Formula; Symmetry; System; Method; Remark; Result
rhombohedrally stacked H-MoTe₂ bilayer (AbA/BcB from bottom to top); -; under +1% biaxial strain, stacking listed bottom to top, anions in uppercase; HSE06 on r2SCAN+rVV10 geometries; not checked against measurements; theoretical E_gap 1.30 eV
beta-Si₃N₄; P6₃/m; oxygen-germanium pair (O_N–Ge_Si), charge 0, spin 1/2, on the N site with 3 Si at a mean 1.73 Å, about Cs symmetry, nucleus: N with 3 Si at 1.75 to 1.76 Å, 2.55 Å from the atom with the most spin; PBEsol on HSE06 geometries; this charge is never the stable one; "isotropic part of the nitrogen-14 hyperfine tensor 5.05 MHz; b(¹⁴N) in A∥ = a + 2b 3.48 MHz; ¹⁴N nuclear quadrupole coupling constant -1.76 MHz; atomic spin population (Voronoi partitioning) 0.071 electrons"
Ru(C6H6)(chd) adsorbed on Ru(0001) precovered with 2.5 CN per nm²; -; 1.59 nm² cell, chd: 1,3-cyclohexadiene; optB88-vdW//rev-vdW-DF2; the same calculation in rev-vdW-DF2 missed its lab check on clean surfaces; "E_ads (negative if bound) -2.03 eV; E_ads − E_ads(clean surface), positive if weaker -0.38 eV"
amorphous 1:1:4 indium-gallium-zinc oxide; -; "O atom (of a hydroxyl; neighbours Zn at 2.02 Å (which has 4 O), In at 2.10 Å (4 O), Zn at 2.34 Å (5 O); H at 1.009 Å; 1.01 Å from the defect) at interstitial H (charge -1; as a hydroxyl; nearest metals In at 2.5 Å, Zn at 2.7 Å, Zn at 2.7 Å, Zn at 2.7 Å and Zn at 2.7 Å)"; HSE06 ΔSCF on r2SCAN geometries; "a learned potential made the glass; metals trap two of the electrons, and in HSE06 such forms are almost never as stable as charge +1; includes a lasting rearrangement of the glass; without the cell's charged background, about 0.2 eV higher per unit of positive charge"; O 1s binding energy relative to the average for oxygen in the defect-free film 0.27 eV
InGaZnO₄ (amorphous, low density, 4.75 g/cm³); -; "O atom (bonded to 1 Ga and 2 Zn; 2.88 Å from the defect) at an O vacancy holding two H (charge +2; as one H on metal and a hydroxyl; the missing O was bonded to 2 In and 1 Ga; nearest metals Ga at 1.7 Å, In at 2.0 Å, In at 2.4 Å, Ga at 3.3 Å and Zn at 3.8 Å)"; r2SCAN; "such values missed their lab check; a learned potential made the glass"; "C_Q (e²qQ/h) of ¹⁷O 4.34 MHz; electric field gradient asymmetry parameter 0.81"
missing O atom with N added, near the boundary of amorphous Al₂O₃ on amorphous InGa₃Zn₂O₈; -; 0.7 Å into the a-Al₂O₃ from interface 1; HSE06; "one site in one model; the glass itself may hold the carrier; a lower electronic state wasn't relaxed; includes a wider rearrangement of the stack; its depth differs with its charge; this method missed its lab check"; (+3/+2) charge transition level above the a-InGa₃Zn₂O₈ VBM 0.74 eV
amorphous TiO₂ surface bearing 4.1 OH groups per nm²; -; "reaction O-H* + MoCl5 → O-MoCl4* + HCl at a full inhibitor layer of butylphosphonic acid (bound by BuPO3H2 + OH* → PC4H10O3* + H2O; 3.4 per nm²), supercell area 1.46 nm², p_gas = 10 Pa"; transition-state theory on HSE06-D3(BJ)//r2SCAN+rVV10; "not checked against measurements; from a constrained structure, not a true saddle; one patch of a glass that a learned potential made; the final products' energy is unknown; with estimated vibrations"; "log10(net TOF / s⁻¹) at 250 °C, without competing reactions -19.8; log10(net TOF / s⁻¹) at 400 °C, without competing reactions -15.7; log10(net TOF / s⁻¹) at 550 °C, without competing reactions -13.1"
Σ11 (441)/(-2-25)[1-10] asymmetric tilt grain boundary in bcc Mo; -; -; r2SCAN; not checked against measurements; separation energy 4.30 J/m2
2×1-reconstructed Si(100) with both atoms of each dimer terminated by one H apiece; -; "reaction PH2(tBu) → PH2* + tBu* (opening one of the surface's Si-Si bonds; PH2(tBu) = (tert-butyl)phosphine), supercell area 1.18 nm², p_gas = 10 Pa"; transition-state theory on optB88-vdW//r2SCAN+rVV10; "r2SCAN+rVV10 missed its lab check on sticking probabilities; with estimated vibrations"; log k (base 10, k in s⁻¹) for the surface reaction from the adsorbed state at 250 °C -7.6
hydrogen-terminated germanium (111) with one Ge-H bond per top-layer atom; -; etch step (*Ge)3GeH + H2O(g) + H2O(g) → (*Ge)2GeH(OH) + *GeH + H2O(g) (H2O breaking the Ge-Ge back bond, with a second H2O as the proton's relay), computational cell spanning 1.25 nm² in the surface plane; HSE06-D3(BJ)//r2SCAN+rVV10 with a ωB97M-V cluster correction; r2SCAN+rVV10 missed its lab check on barriers; "activation energy from the adsorbed state 2.88 eV; ΔETS vs. isolated reactants 2.41 eV; reverse activation barrier with respect to the adsorbed final state 1.72 eV; overall activation energy (maximum energy rise from any state to any later state, desorption included) 2.88 eV"
reaction of the SiO₂ model cluster Si(OSiH₃)₂F-OSiH₃ with OH⁻ and N(CH₃)₄⁺ in water that breaks the Si–O bond; -; microsolvated by 3 additional H2O, c(preassociated etchant) = 1 mol/L, associative path; r2SCAN-D4/SMD//B3LYP-D4; this method missed its lab check; "effective activation Gibbs energy at 25 °C (maximum rise above the lowest preceding minimum, reactants included) 40.5 kJ mol⁻¹; log10 of the Eyring rate constant per bond (s⁻¹) at 25 °C and 1 M preassociated etchant 5.7"
amorphous SiO2 with 4.1 OH per nm²; -; "MoO2Cl2 adsorbed on a full inhibitor layer of trimethoxy(phenyl)silane (bound by SiPh(OMe)3 + H* → SiC8H11O2* + CH4O; 2.1 per nm²), less one molecule per cell,, 1.45 nm² cell"; transition-state theory on optB88-vdW//r2SCAN+rVV10; "not checked against measurements; one patch of a glass that a learned potential made; the reference layer relaxed to a lower form; the slab has a lower form; with estimated vibrations"; "Arrhenius Ea for molecular desorption at 400 °C 1.05 eV; lg(k_des/s⁻¹), molecular desorption, T = 250 °C 7.5; lg(k_des/s⁻¹), molecular desorption, T = 400 °C 9.8; lg(k_des/s⁻¹), molecular desorption, T = 550 °C 11.2"
ferroelectric LiNbO3; R3c; interstitial Ta; r2SCAN; -; QTAIM charge of the Ta atom with the defect in the +3 charge state 2.59 e
Hf; P6₃/mmc; oxygen interstitial defect (Oᵢ), P_H₂O = P_H₂ = 1 bar, solid solution only, compounds not considered; PBEsol on rescaled r2SCAN geometries; "the same calculation in r2SCAN missed its lab check on heats of solution; beyond the dilute limit, so only a formal value"; "common logarithm of the equilibrium O-to-host atom ratio in solid solution at 100 °C 41.7; common logarithm of the equilibrium O-to-host atom ratio in solid solution at 400 °C 22.2; common logarithm of the equilibrium O-to-host atom ratio in solid solution at 800 °C 13.3"
gas-phase dissociative ionization e⁻ + SiH(vinyl) → SiH⁺ + C2H3 + 2 e⁻; -; -; r2SCAN-D4//ωB97X-D3(BJ); not checked against measurements; thermodynamic threshold energy at 0 K 11.58 eV
gaseous RhO2⁺; -; singlet, cation of: rhodium dioxide; ωB97X-D3(BJ); -; energy of zero-point vibrations 0.117 eV
amorphous In-Ga-Zn oxide (In:Ga:Zn = 2:2:1); -; metal atom (of those within 4 Å) whose 1s level changes most at interstitial H (charge +1); LAK on r2SCAN geometries; "such values missed their lab check; a learned potential made the glass; some sites include a lasting rearrangement of the glass"; "maximum absolute ⁷¹Ga quadrupolar coupling constant C_Q among 11 sites where that atom is Ga 39.8 MHz; 1σ width of the distribution of ⁷¹Ga quadrupolar coupling magnitudes C_Q over 11 sites where that atom is gallium 8.4 MHz; size of the quadrupole coupling C_Q of ⁷¹Ga (mean over the 8 sites where it's bonded to 4 O) 23.1 MHz; size of the quadrupole coupling C_Q of ⁷¹Ga (mean over the 3 sites where it's bonded to 5 O) 18.1 MHz"
C; Fd3̄m; nickel interstitial defect (Niᵢ), uncharged defects at 1E20/cm3, 300 K, relaxation-time approx.; HSE06 (partly with r2SCAN force constants) + T-matrix and Boltzmann transport; "the same calculation in r2SCAN missed its lab check; from a small supercell, whose images affect the defect strongly; rough, as an atom is too loosely held to be harmonic"; "phonon frequency f_50 at 50% of the accumulated κph 10 THz; mean free path below which phonons carry 50% of the heat 150 nm"
MoSi₂; I4/mmm; unsupported (001) film with a thickness of 1.17 nm, made, 9-atomic-layer slab, both surfaces Si-terminated, unrelaxed spacing of 1.29 Å to the subsurface Mo layer, ordered F adlayer (9.7 atoms/nm²) on the top surface, T = 300 K, transport along [010]; PBEsol on rescaled r2SCAN geometries; not checked against measurements; "ballistic Landauer conductance per width 5.67 G₀/nm; area-normalized ballistic conductance 0.375 ×10¹⁵ S/m²; bulk-normalized ballistic conductance per area 3.19; conductivity relative to bulk at the same constant relaxation time 2.26; G_bal/G_bal,clean along the same crystal direction 1.48"
amorphous InHfO_x with In/Hf = 5/1 (atomic ratio); -; -; r2SCAN; "a learned potential made the glass; not checked against measurements"; "mean In-O bond distance 2.194 Å; mean Hf-O bond distance 2.135 Å; mean In coordination number 5.70; mean Hf coordination number 6.35; mean O coordination number 3.67"
the reaction Cu(dmap)2* → Cu(dmap)* + dmap* on Al-terminated θ-CuAl2(001); -; dmap: 1-dimethylamino-2-propoxide; optB88-vdW//rev-vdW-DF2; this method puts whole depositions too far uphill; surface reaction energy ΔE, each adsorbate in its own cell -1.12 eV
bare TiN (100) substrate; -; "surface Ti atom (bonded to 5 N, and to C of the adsorbate; level with the adsorbate-free surface's top heavy atom) beside intact adsorbed CO, 0.86 nm⁻² coverage"; r2SCAN ΔSCF on r2SCAN+rVV10 geometries; "its lab check passed, but had no case like this; its calibration, in a metal, may not carry over"; Fermi-referenced Ti 2p3/2 XPS binding energy calibrated to a single measured peak 454.58 eV
MgCp2 adsorbed on hydroxylated monoclinic HfO2(-111), with 2.3 terminal OH, 2.3 bridging OH and 2.3 H2O per nm²; -; associative (non-dissociative) adsorption at 0.76 nm⁻²; RPBE-D3//r2SCAN+rVV10; "not checked against measurements; partly dissociated, with a bond stretched by over 18%; a bond of the surface opens"; adsorption energy E_ads (negative = exothermic) -1.17 eV
zircon-type ZrSiO₄; -; gadolinium-for-zirconium substitution (Gd_Zr), Δμi = 0 for all elements, relative to the elemental phases; HSE06; "a lower state may be missing; a hybrid suits this metal reservoir poorly; the guest's 4f shell is frozen; not checked against measurements"; "ΔHf (EF = E_VBM + Eg/2) 0.82 eV; stable charge state q at midgap EF -1 e; ΔEf(q = +1) with the Fermi energy at the VBM 3.29 eV; ΔEf(q = -1) with the Fermi energy at the VBM 4.05 eV"
W-site Si in amorphous W₃₆Si₁₄N₅₀; -; arithmetic mean over sites; r2SCAN; "not checked against measurements; a learned potential made the glass; some hops don't start from their lowest state; some hops end in hardly any well; the glass settled further at some sites; some hops differ from the host atom's; sites were chosen for an easy hop of the host's atom"; vacancy-mechanism activation energy referenced to W self-diffusion, ΔEm − Eb with Eb positive for attraction -1.03 eV
SiC; P6₃mc; Si vacancy at the threading edge (a-type) dislocation, polytype 4H, 1/3⟨11-20⟩(11̄00) slip system, ξ = [0001], minimum-energy core among those found, linear defect density of 1 per 10.1 Å; r2SCAN; a neighbour fills the vacancy at the core or in the bulk; "distance from the dislocation core center to the most stable site, q = 0 2.4 Å; excess Voronoi cell volume in the defect-free core at its preferred segregation site (charge state 0) 14.7 %"
RuAl; Pm3̄m; solute Ta atoms, chemical potentials bounded by the elemental phases or spontaneous vacancy formation, competing compounds not considered; optB86b-vdW on r2SCAN geometries; "the same calculation in r2SCAN missed its lab check; this route is in doubt"; "activation energy for Ru-vacancy-mediated diffusion at equilibrium under Ru-rich conditions, referenced to the most stable site 6.03 eV; activation energy for Al-vacancy-mediated diffusion at equilibrium under Ru-rich conditions, referenced to the most stable site 6.39 eV; activation energy for Ru-vacancy-mediated diffusion at equilibrium under Al-rich conditions, referenced to the most stable site 2.44 eV; activation energy for Al-vacancy-mediated diffusion at equilibrium under Al-rich conditions, referenced to the most stable site 7.83 eV"
interstitial Tl in a-SiN:H with 20 at.% H; -; q = +1 e, Fermi level in mid-gap, arithmetic mean over the global-minimum sites of the cells; HSE06 on r2SCAN geometries; "not checked against measurements; the glass is a bond-switching model; the guest binds to a flaw of the glass in some cells"; solution energy relative to a free Tl atom -0.96 eV
amorphous 3:1:1 indium-gallium-zinc oxide; -; "O atom (bonded to 2 In, 1 Ga and 1 Zn; 3.30 Å from the defect) at interstitial H (charge +1; as a hydroxyl; nearest metals Zn at 2.5 Å, In at 2.7 Å, Zn at 2.7 Å, In at 2.8 Å and Zn at 2.8 Å)"; r2SCAN; "such values missed their lab check; a learned potential made the glass"; "C_Q (e²qQ/h) of ¹⁷O -1.55 MHz; electric field gradient asymmetry parameter 0.09"
H/Si₀.₅Ge₀.₅(100)-(2×1) at a coverage of one H on each dimer atom; -; "etch step (*Si)GeH3 → *SiH + GeH2(g) (GeH2 leaving; once the site has reacted with 2 H2), initial-state bond distances at the Ge site: 1.53, 1.53 and 1.54 Å to H, 2.39 Å to Si, with two of these bonds (1.53, 2.39 Å) breaking, surface cell of 1.22 nm²"; HSE06-D3(BJ)//r2SCAN+rVV10 with a ωB97M-V cluster correction; "r2SCAN+rVV10 missed its lab check on desorption; may include the relief of strain in an etched pit; one random arrangement of the alloy"; ΔEr (final state: separated products) 1.90 eV
water-solvated [Zr(C₂H₅O₂)(OH)₃(H₂O)] complex; -; "distorted octahedral, singlet, ligand bound by 1 alcohol O and 1 alcohol OH, protonated at coordinated alcohol O; ligand, in any protonation state: ethylene glycol"; ωB97M-V/SMD//B3LYP-D4 with no outer waters; -; "highest occupied MO energy -9.906 eV; orbital energy of the possibly diffuse LUMO 0.670 eV; implicit solvation energy -175.0 kJ mol⁻¹; electric dipole moment 14.32 D"
trivalent Si center back-bonded to two Si atoms and one O atom near the Si(001)/HfO₂ interface; -; interface 1 (HfO₂ on the upper Si(001) face), 0.5 Å into the Si; TASK; "one site in one model; one charge is only metastable; the same calculation in HSE06 failed its lab check"; ε(+1/0) − E_VBM, Si -0.03 eV